Computed values

We ran DFT-PBEsol on ordered Na₂Se₀.₅S₀.₅ (P4/mmm) and found that its κ_l,avg (300 K) is 3.579 W m⁻¹ K⁻¹, its κ_L perpendicular to c at 300 K is 3.681 W m⁻¹ K⁻¹, its lattice thermal conductivity in the c direction at 300 K is 3.375 W m⁻¹ K⁻¹ and its directionally averaged lattice thermal conductivity at 300 K without isotope scattering is 3.605 W m⁻¹ K⁻¹.